r2SCAN meta-GGA run on tetragonal Zn2Ir4ZrHf (space group No. 123) finished: EFG Vzz (Hf) = -0.25 ×10²¹ V/m², magnitude of the Hf quadrupole coupling constant = 20.2 MHz, highest Hf NQR frequency = 4.32 MHz
r2SCAN meta-GGA run on orthorhombic Al5AuSc6 (space group No. 65) finished: EFG Vzz (Au) = -2.05 ×10²¹ V/m², quadrupole asymmetry parameter for gold = 0.44, magnitude of the Au quadrupole coupling constant = 27.1 MHz, highest Au NQR frequency = 14.0 MHz
r2SCAN meta-GGA run on orthorhombic AuSrBaGe3 (space group No. 69) finished: EFG Vzz (Au) = 30.3 ×10²¹ V/m², quadrupole asymmetry parameter for gold = 0.05, magnitude of the Au quadrupole coupling constant = 401 MHz, highest Au NQR frequency = 200 MHz
r2SCAN meta-GGA run on orthorhombic Au2Pt5Zr (space group No. 69) finished: EFG Vzz (Au) = 6.19 ×10²¹ V/m², quadrupole asymmetry parameter for gold = 0.24
r2SCAN meta-GGA run on cubic IrMgNaH6 (space group No. 215) finished: EFG Vzz (Ir) = -2.80 ×10²¹ V/m², quadrupole asymmetry parameter for iridium = 0.00, magnitude of the Ir quadrupole coupling constant = 55.2 MHz, highest Ir NQR frequency = 27.6 MHz
r2SCAN meta-GGA run on FeBON (space group Pmc21) finished: EFG Vzz (Fe) = -5.96 ×10²¹ V/m², quadrupole asymmetry parameter for iron = 0.43, EFG Vzz (B) = -0.93 ×10²¹ V/m², quadrupole asymmetry parameter for boron = 0.71, magnitude of the B quadrupole coupling constant = 0.910 MHz, highest B NQR frequency = 0.491 MHz
r2SCAN meta-GGA run on rhombohedral Zn4CuPt2Ba (space group No. 166) finished: EFG Vzz (Pt) = 6.16 ×10²¹ V/m², quadrupole asymmetry parameter for platinum = 0.00
r2SCAN meta-GGA run on Ba5In (space group C2/m) finished: EFG Vzz (In) = 2.88 ×10²¹ V/m², quadrupole asymmetry parameter for indium = 0.89, magnitude of the In quadrupole coupling constant = 53.8 MHz, highest In NQR frequency = 8.37 MHz
r2SCAN meta-GGA run on Sr4Ir6O19 (space group I23) finished: EFG Vzz (Ir) = -20.0 ×10²¹ V/m², quadrupole asymmetry parameter for iridium = 0.05
r2SCAN meta-GGA run on orthorhombic Cd2Au2AgMgY3 (space group No. 38) finished: EFG Vzz (Au) = 21.2 ×10²¹ V/m², quadrupole asymmetry parameter for gold = 0.18, magnitude of the Au quadrupole coupling constant = 281 MHz, highest Au NQR frequency = 141 MHz
r2SCAN meta-GGA run on Pd5AuSn3 (space group P63/mcm) finished: EFG Vzz (Au) = -13.3 ×10²¹ V/m², quadrupole asymmetry parameter for gold = 0.00, magnitude of the Au quadrupole coupling constant = 176 MHz, highest Au NQR frequency = 88.1 MHz
r2SCAN meta-GGA run on tetragonal InAu2AgSr (space group No. 119) finished: EFG Vzz (Au) = -22.1 ×10²¹ V/m², quadrupole asymmetry parameter for gold = 0.43, magnitude of the Au quadrupole coupling constant = 293 MHz, highest Au NQR frequency = 151 MHz